Formula  Space group  Case  Functional  Computed ε(lowest unoccupied) − ε(highest occupied) [eV]
orthorhombic ordered GaAs₀.₅Sb₀.₅  Pmm2  neutral Ga vacancy (next to 3 As and 1 Sb), cell size N_atoms = 24  PW91  0.000